the reaction acac* + N2H4* → Hacac* + NH2NH* on Mo(111), Hacac: acetylacetone (enol), acac: acetylacetonate | harmonic transition-state theory on optB88-vdW//rev-vdW-DF2 (remark: the same calculation in rev-vdW-DF2 missed its lab check on barriers) | log10 of the forward rate constant in s⁻¹ (200 °C, per site at unit coverages) 7.4 | log10 of the forward rate constant in s⁻¹ (300 °C, per site at unit coverages) 8.3 | log10 of the forward rate constant in s⁻¹ (400 °C, per site at unit coverages) 9.0 | log10 of the backward rate constant in s⁻¹ (300 °C, per site at unit coverages) 7.7